formula & system & method & shortest nonbonded distance from F of the adsorbed species to Al of the substrate surface [angstrom] & largest change in C–F bond distance upon adsorption [angstrom] & largest change in C–H bond distance upon adsorption [angstrom] \\
\hline
CHF$_{3}$ on the bare aluminum (111) surface & molecularly adsorbed at 0.91 per nm² & r2SCAN+rVV10 & 3.49 & -0.003 & 0.002 \\